DFT results

Si-terminated fluorite CoSi2(111) with one adsorbed Si atom per cell, as-cut spacing of 0.77 Å from the top layer to the (Co) layer below, A = 147 Å² per surface cell | PBEsol + Boltzmann transport (remark: the same calculation in r2SCAN missed its lab check on pure metals) | diffuse scattering fraction 1 - p (0 for specular scattering) 0.497 | thickness-normalized surface resistivity contribution, Δρ·t per surface, thick film 9.23 μΩ cm nm | effective diffuse-scattering area per defect 23.8 Å² | increase in ρt over the clean surface, normalized to 1 defect per nm² 4.43 μΩ cm nm
Cu(111) (clean surface), reaction HfCp(NMe2)3 → C11H22HfN3* + H* (by C-H scission; HfCp(NMe2)3 = (cyclopentadienyl)tris(dimethylamido)hafnium) at a full inhibitor layer of trichloro(propyl)silane (bound by Si(nPr)Cl3 → SiC3H7Cl2* + Cl*; 2.0 per nm²), in-plane cell area 1.48 nm², pressure of the gas 10 Pa | transition-state theory on r²SCAN+rVV10 (remark: not checked against measurements; a product has no bond to the surface, and might desorb; the inhibitors move aside, over an unknown barrier; with estimated vibrations) | log10(k_−1/s⁻¹) for the reverse step at 250 °C 8.5
beta-Si3N4 (space group P63/m), Pd on Si's site, net spin 2 μB at charge -2 and 1 μB at charge -3 | HSE06 + one-dimensional multiphonon theory (remark: one vibration describes it poorly; from an extrapolated curve; other routes probably dominate; such values missed their lab check badly, and real capture can be far faster) | σp(T = 300 K) for direct multiphonon capture of a hole at a defect of charge -3 9.5e-24 cm² | σp(T = 150 K) for direct multiphonon capture of a hole at a defect of charge -3 5.2e-24 cm² | σp(T = 450 K) for direct multiphonon capture of a hole at a defect of charge -3 2.6e-23 cm² | direct multiphonon hole capture coefficient at 300 K for the defect in charge state -3 1.1e-16 cm³/s | activation energy of the hole capture cross section near 300 K for charge state -3 0.05 eV
gas-phase ion-pair process e⁻ + SiH₃(OAc) → SiH₃⁺ + OAc⁻ + e⁻ | r²SCAN-D4//ωB97X-D3(BJ) (remark: not checked against measurements) | thermochemical reaction threshold ΔE(0 K) 9.83 eV
GaN(0001) with 0.75 ML NH₂ and 0.25 ML NH₃ on the top-layer Ga atoms, band of the rock of NH3 bonded to Ga (mixed with the rock of NH2 bonded to Ga; wag of NH2 bonded to Ga; the lower in wavenumber of 2 such; 5 modes per cell), 1.0 nm² surface cell | PBEsol (remark: the slab has an unscreened polarization field) | mean harmonic wavenumber weighted by IR intensity 896 cm^-1
a-InGaZnO₄ (cooling rate 270 K/ps), O atom (bonded to 1 In, 1 Ga and 2 Zn; 2.65 Å from the defect) at an O vacancy (charge 0; the missing O was bonded to 1 Ga and 2 Zn; nearest metals Ga at 1.5 Å, Zn at 1.7 Å, Zn at 1.9 Å, Ga at 2.7 Å and Ga at 2.7 Å) | HSE06 on r²SCAN geometries (remark: such values missed their lab check; a learned potential made the glass; includes a lasting rearrangement of the glass) | ¹⁷O quadrupole coupling C_Q (eQV_zz/h) -2.34 MHz
an isolated pair of neutral Br and Pd atoms, lowest electronic state found | scalar-relativistic r²SCAN | gap from the lowest to the next electron configuration found with the atoms 1.5 Å apart 0.64 eV | gap from the lowest to the next electron configuration found with the atoms 1.6 Å apart 0.54 eV | gap from the lowest to the next electron configuration found with the atoms 1.8 Å apart 0.25 eV | gap from the lowest to the next electron configuration found with the atoms 2 Å apart 0.02 eV | gap from the lowest to the next electron configuration found with the atoms 2.2 Å apart 0.12 eV
isolated system of one neutral selenium atom and one neutral iridium atom, energetically lowest electronic state obtained | scalar-relativistic r²SCAN | HOMO level at 0.8 Å separation -4.79 eV | HOMO level at 0.9 Å separation -4.86 eV | HOMO level at 1 Å separation -5.02 eV | HOMO level at 1.1 Å separation -4.95 eV | HOMO level at 1.2 Å separation -4.40 eV | HOMO level at 1.3 Å separation -4.31 eV
2×1-reconstructed Si₀.₅Ge₀.₅(100) surface, one H per dimer atom, etch step (*Ge)(*GeH)(*Si)SiH + HF(g) → (*Ge)(*Si)SiHF + *GeH2 (HF breaking the Si-Ge dimer bond), one Si at the site coordinated before the step to H at 1.49 Å, Si at 2.36 Å and Ge at 2.40 and 2.45 Å, 1.22 nm² simulation cell | rev-vdW-DF2//r²SCAN+rVV10 (remark: r2SCAN+rVV10 missed its lab check on barriers; one random arrangement of the alloy) | activation energy from the adsorbed state 1.32 eV | transition-state energy relative to the separated reactants 1.13 eV | reverse activation barrier, Ea,rev 2.20 eV | overall barrier (largest rise from any state to a later one) 1.32 eV
polar orthorhombic (Pca21) HfO2 with N on 3.12% of the anion sites and compensating vacancies on 1.56% of the O sites, stress-free, Hf32O61N2 cell | r²SCAN+rVV10 (remark: not checked against measurements) | Hill-averaged bulk modulus 232 GPa | shear modulus G (VRH) 116 GPa
polar Pca2₁ phase of Hf₀.₅Zr₀.₅O₂ with 6.25 cat.% Ge, (111) growth plane, +1% biaxial strain, disorder represented by a single quasi-random Hf₁₅Zr₁₅Ge₂O₆₄ supercell | PBEsol (remark: not checked against measurements) | a-axis lattice constant 5.298 Å | b-axis lattice parameter 5.025 Å | c-axis lattice constant 5.052 Å
a 2-atom Rh cluster on Si(100)-(2×1), with one NH2 and one H on each dimer, and every NH2 on the same side of the row, lowest form found, including any reaction with the surface | HSE06+D3(BJ)//r²SCAN+rVV10 (remark: the same calculation in r2SCAN+rVV10 missed its lab check; may include a change of the surface itself; an atom lies within the surface; it reacts with the surface, and a lower structure may well be missing) | energy gain per atom on clustering of isolated adatoms (positive if clustering is favorable) 0.20 eV | cluster binding energy per atom with respect to atoms in vacuum (> 0 if bound) 4.72 eV
dissociative electron ionisation of an isolated CH₃OO molecule giving neutral OCH₃, O⁺ and 2 outgoing electrons, parent molecule: methylperoxyl radical | B2GP-PLYP-D3(BJ)//ωB97X-D3(BJ) (remark: not checked against measurements) | thermochemical reaction threshold ΔE(0 K) 16.10 eV
4H-carborundum (space group P6₃mc, No. 186), interstitial Al, 4H phase, 1 × 10^20 cm^-3 of defects with charge +3, ignoring scattering by free carriers, mean over crystal directions | HSE06 (partly with r²SCAN force constants) + T-matrix and Boltzmann transport (remark: the same calculation in r2SCAN missed its lab check on dopants that give free carriers; the defect's scattering is probably a little low) | lattice thermal conductivity suppression (1 − κL/κL,0) at 300 K 40 % | defect-induced thermal resistivity at 300 K 1.4 m K/kW
amorphous SiO2 with 4.1 OH per nm², band of the antisymmetric deformation of CH3 bonded to Si (4 modes per cell) at the reacting site before the step O-H* + O-SiMe2(NMe2)* → (O)2SiMe2* + HNMe2 (earlier: SiMe2(NMe2)2 binds at O-H and loses NMe2 as HNMe2), 1.5 nm² cell | r²SCAN+rVV10 (remark: not checked against measurements; one small patch, and a learned potential made the glass) | infrared intensity per cell for polarization perpendicular to the surface 8.7 km/mol
first transition state in the aqueous cleavage of the Ga-N bond of [Ga(OH)3-NH2]⁻ (a cluster model of GaN in an alkali) by H2O2 (keeping its O-O bond), 3 further explicit waters, etchant at 1 mol/L, a path on which the metal first binds the new group; at this point: Ga-O forms | ωB97M-V/SMD//B3LYP-D4 | WBI of the Ga–N bond to the leaving group 0.44 | q_IAO(central Ga) 1.31 e | leaving-nitrogen IAO charge -0.78 e | Wiberg bond order (WBO) of the forming gallium–oxygen bond 0.10